Computed values

At the rev-vdW-DF2//r2SCAN+rVV10 level, the reaction Ge-O-H* + SiMe3(NMe2) → Ge-O-SiMe3* + HNMe2 (next cycle's ligand exchange; following O-H* + GeCl4 → O-GeCl3* + HCl and then O-GeCl3* + H2O → O-GeCl2(OH)* + HCl and then O-GeCl2(OH)* + H2O → O-GeCl(OH)2* + HCl and then O-GeCl(OH)2* + H2O → O-Ge(OH)3* + HCl; the grafted Ge is bonded to one O of the surface) on (101)-oriented alpha-cristobalite SiO2 with a silanol number of 4.9 OH/nm2 (all single silanols) (cell area 1.63 nm²) (remark: not checked against measurements) shows a ΔE_ads of the pre-reaction complex (negative when bound) of -0.95 eV, a reaction energy with reactants and products at infinite separation of -0.94 eV, a reaction energy ΔE_r before product desorption, referenced to the separated reactants of -1.26 eV and a ΔE_des (gaseous product) of 0.32 eV.

At the HSE06-D3(BJ)//r2SCAN+rVV10 with a ωB97M-V cluster correction level, the etch step (*Ge)Ge(OH)3 + HCl(g) → *GeH + GeCl(OH)3(g) (HCl breaking the last Ge-Ge back bond) on H-Ge(111) surface with each top Ge atom singly terminated (cell area 1.25 nm²) (remark: not checked against measurements) shows a ΔE_ads prior to reaction (< 0 when bound) of -0.37 eV, a ΔE_rxn with reactants and products at infinite separation of 0.12 eV, a reaction energy before product desorption (relative to isolated reactants) of -0.24 eV and an E_des of the gaseous product of 0.35 eV.

At the r2SCAN+rVV10 level, the etch step Cl2(g) → Cl (on a further Si and its neighbour Si) + Cl (on the site's own Si), with the surface's Si-Si parted (the first reaction of Cl2 near the Si-Si chain bond of (*Si)(*SiF)2SiF) on F-Si(110) surface with each top Si atom singly terminated (cell area 1.25 nm²) (remark: not checked against measurements) shows a ΔE_ads prior to reaction (< 0 when bound) of -0.28 eV and an energy of the product state with respect to the non-interacting reactants of -1.18 eV.

At the RPBE//r2SCAN+rVV10 level, the etch step (*N)2(*NH)Si(NH2) + HI(g) → (*N)2(*NH)SiI + NH3(g) (HI replacing NH2) on β-Si3N4(0001) with 6.0 NH2 and 6.0 NH per nm² (1.50 nm² cell) (remark: not checked against measurements; a proton is already shared or passed in the adsorbed state) shows a ΔE_ads before reaction (negative if bound) of -0.78 eV.